DFT results

* MnGa2BiO8 (Cmmm): DFT-LDA N(E) within ~0.4 eV of EF 0.297 states/eV per atom, spin polarisation of the electronic states near the Fermi level 52.63 %, maximum spin magnetic moment on a single atom 1.866 μB